trititanium aluminide [I4/mmm], lattice parameters set to Ti3In values; r²SCAN+D3(BJ)-ATM; electronic density of states near the Fermi level (within about 0.2 eV) 0.988 states/eV per atom; mean magnitude of the group velocity on the Fermi surface 2.214 10⁵ m/s